orthorhombic PtCu₃ (#25) by AM05 => volume 12.4 Å³/atom